r²SCAN+SOC run on B2 AlNi (Pm-3m) finished: density of states within about 0.2 eV of the Fermi energy = 0.406 states/eV per atom
DFT (PBEsol) run on ZrAu2 (I4/mmm) finished: density of states within about 0.2 eV of the Fermi energy = 0.543 states/eV per atom, Fermi velocity averaged over the Fermi surface = 2.486 10⁵ m/s
DFT (r2SCAN) run on ThCr2Si2-type LaPd2As2, +2% isotropic strain within the (001) plane finished: density of states within about 0.2 eV of the Fermi energy = 0.308 states/eV per atom, energy difference ΔE with respect to the unstrained lattice = 5.799 meV per atom, mean in-plane normal stress in the tension-positive convention = 2.261 GPa
vdW-DF run on TlGaTe2 (P-6m2) finished: density of states within about 0.2 eV of the Fermi energy = 0.096 states/eV per atom
DFT (r2SCAN) run on RhCuAl3 (P-3m1) finished: density of states within about 0.2 eV of the Fermi energy = 0.239 states/eV per atom
DFT (LDA) run on L10 AuCu (P4/mmm) finished: density of states within about 0.2 eV of the Fermi energy = 0.296 states/eV per atom, Fermi velocity averaged over the Fermi surface = 9.323 10⁵ m/s, unscreened plasma energy averaged over polarisation directions = 7.968 eV, Drude plasma frequency for light polarized in the basal plane = 7.890 eV, ħω_p,c = 8.122 eV, product of resistivity and electron mean free path, averaged over directions = 8.704 10⁻¹⁶ Ω m²
r²SCAN+rVV10 run on PtSSe (P-6m2), using the MoSSe cell parameters finished: density of states within about 0.2 eV of the Fermi energy = 0.646 states/eV per atom
vdW-DF2 run on Li3Zn (Fm-3m), using the Li3Au cell parameters finished: density of states within about 0.2 eV of the Fermi energy = 0.451 states/eV per atom, Fermi velocity averaged over the Fermi surface = 7.494 10⁵ m/s, G_VRH = 8.20 GPa, Young's modulus E in the Hill approximation = 22.15 GPa, C11 = 28.15 GPa, C12 = 23.21 GPa
DFT (PBE) run on Y2PTe2S (P-3m1), at 2 GPa finished: density of states within about 0.2 eV of the Fermi energy = 0.889 states/eV per atom
DFT (LDA) run on WPb2 (P6_222) finished: density of states within about 0.2 eV of the Fermi energy = 0.711 states/eV per atom
DFT (PBEsol) run on antiperovskite Fe3GaN finished: density of states within about 0.2 eV of the Fermi energy = 0.814 states/eV per atom, electron spin polarization in an energy window around EF = -14.05 %, maximum local spin moment = 1.704 Bohr magnetons
DFT (LDA) run on Au2CoIn (P3m1), using the Au2AgIn cell parameters finished: density of states within about 0.2 eV of the Fermi energy = 1.021 states/eV per atom, Fermi velocity averaged over the Fermi surface = 2.573 10⁵ m/s, electron spin polarization in an energy window around EF = -68.49 %, maximum local spin moment = 1.616 Bohr magnetons
DFT (LDA) run on HfZrCl6 (P312), at 6 GPa finished: density of states within about 0.2 eV of the Fermi energy = 0.589 states/eV per atom
DFT (PBE) run on CoSbO4 (I-4m2), -1.6% isotropic strain within the (100) plane finished: density of states within about 0.2 eV of the Fermi energy = 0.351 states/eV per atom, electron spin polarization in an energy window around EF = -51.96 %, energy difference ΔE with respect to the unstrained lattice = 7.020 meV per atom, mean in-plane normal stress in the tension-positive convention = -5.503 GPa
PBEsol+D3(BJ) run on BeGeAs2 (R3m), on the lattice of BeSnAs2 finished: density of states within about 0.2 eV of the Fermi energy = 0.090 states/eV per atom
DFT (LDA) run on FeNiP2Br2 (Pm), at 6 GPa finished: density of states within about 0.2 eV of the Fermi energy = 0.531 states/eV per atom
PBE+SOC run on face-centered cubic Cd finished: density of states within about 0.2 eV of the Fermi energy = 0.366 states/eV per atom, G_VRH = 5.70 GPa, Young's modulus E in the Hill approximation = 16.45 GPa, C11 = 70.93 GPa, C12 = 38.41 GPa, C44 = 2.30 GPa; vs experimental value: Cd (P63/mmc): shear modulus = 25.1 GPa, Young's modulus = 55 GPa (298 K)
DFT (PBEsol) run on CoNiAl2 (Cmmm) finished: density of states within about 0.2 eV of the Fermi energy = 0.632 states/eV per atom, G_VRH = 77.12 GPa, Young's modulus E in the Hill approximation = 202.8 GPa, Poisson's ratio (Voigt–Reuss–Hill average) = 0.315, longitudinal sound velocity vl (polycrystalline) = 6.792 km/s, transverse elastic wave velocity in the polycrystal = 3.530 km/s
vdW-DF-C09 run on Ga3AlN3As (P3m1) finished: density of states within about 0.2 eV of the Fermi energy = 0.156 states/eV per atom
DFT (PBE) run on YAl2Si2 (P-3m1) finished: density of states within about 0.2 eV of the Fermi energy = 0.324 states/eV per atom
DFT (PBE) run on ZrSi2 (Fddd) finished: density of states within about 0.2 eV of the Fermi energy = 0.334 states/eV per atom, G_VRH = 98.44 GPa, Young's modulus E in the Hill approximation = 236.2 GPa, energy relative to the Cmcm phase = 98.39 meV per atom, Poisson's ratio (Voigt–Reuss–Hill average) = 0.200, longitudinal sound velocity vl (polycrystalline) = 7.317 km/s; vs experimental value: ZrSi2 (Cmcm): Young's modulus = 268 GPa (293 K), Poisson's ratio = 0.22
DFT (PBE) run on AgInOTe (P3m1), on the lattice of AgInOSe finished: density of states within about 0.2 eV of the Fermi energy = 0.432 states/eV per atom
PW91 run on InZn4As3 (P4/mmm) finished: density of states within about 0.2 eV of the Fermi energy = 0.159 states/eV per atom
DFT (LDA) run on CoSnH3 (Cmcm), -1.5% uniaxial strain along [001] finished: density of states within about 0.2 eV of the Fermi energy = 0.330 states/eV per atom, energy difference ΔE with respect to the unstrained lattice = 0.657 meV per atom, uniaxial stress (+ tensile, − compressive) = -1.514 GPa